Simulation summary

| compound | symmetry | case | functional | result |
|---|---|---|---|---|
| tetragonal GeSi₃ | P-4m2 | biaxial ε∥ = +3.6%, (100) plane | PBE | E_strain 30.61 meV atom⁻¹; mean in-plane stress σ∥ (positive = tensile) 6.082 GPa |
| SnSi7Ge8 | P-4m2 | - | PBEsol | lowest zone-center optical phonon frequency (negative if imaginary) 42.84 cm^-1 |